{"compound": "reaction Al(CH3)3* → Al(CH3)2* + CH3* on Al/Ni-terminated NiAl(110) precovered with 3.7 (Cp) per nm²", "system": "1.64 nm² cell", "method": "harmonic transition-state theory on r2SCAN+rVV10//rev-vdW-DF2", "remark": "the same calculation in rev-vdW-DF2 missed its lab check on clean surfaces' barriers; it may split as it lands; the barrier may be too high, as the path starts above the reactants' lowest state; the saddle has no imaginary mode on a rigid slab; the saddle is mainly another motion than the bond's breaking; may be too fast, as any rise to the separated fragments isn't counted", "log10(k_1/s⁻¹), forward step, T = 200 °C": -4.2, "log10(k_1/s⁻¹), forward step, T = 300 °C": -1.7, "log10(k_1/s⁻¹), forward step, T = 400 °C": 0.0}
{"compound": "bimolecular surface reaction of RuOF4 and SiH3 adsorbates to RuOF3 and SiH3F adsorbates on the (0001) face of ruthenium", "method": "harmonic transition-state theory on optB88-vdW//rev-vdW-DF2", "remark": "the same calculation in rev-vdW-DF2 missed its lab check on barriers; only an estimate, as no saddle converged; a reactant or product has no intact minimum", "log10 of the site-normalized forward rate constant in s⁻¹ at unit coverages, 200 °C": 7.4, "log10 of the site-normalized forward rate constant in s⁻¹ at unit coverages, 300 °C": 8.4, "log10 of the site-normalized forward rate constant in s⁻¹ at unit coverages, 400 °C": 9.1}
{"compound": "CH3C(O)CC(CH3)O* → CH3C(O)CC(CH2)O* + H* on Ir(211)", "method": "harmonic transition-state theory on RPBE//rev-vdW-DF2", "remark": "the barrier may be too low, as DFT didn't follow the whole path", "log10(k_1/s⁻¹), forward step, T = 200 °C": 1.4, "log10(k_1/s⁻¹), forward step, T = 300 °C": 3.2, "log10(k_1/s⁻¹), forward step, T = 400 °C": 4.6, "log10 of the reverse rate constant in s⁻¹ at 300 °C, per site at unit coverages": 7.9}
{"compound": "HCHO* → HCO* + H* on Rh(211)", "method": "harmonic transition-state theory on r2SCAN+rVV10//rev-vdW-DF2", "remark": "the same calculation in rev-vdW-DF2 missed its lab check on barriers; the slab's lower magnetic state isn't used", "log10(k_1/s⁻¹), forward step, T = 200 °C": 12.4, "log10(k_1/s⁻¹), forward step, T = 300 °C": 12.5, "log10(k_1/s⁻¹), forward step, T = 400 °C": 12.6, "log10 of the reverse rate constant in s⁻¹ at 300 °C, per site at unit coverages": 5.9, "log10 of the probability of reaction per surface impingement from the gas at 300 °C": 0.0}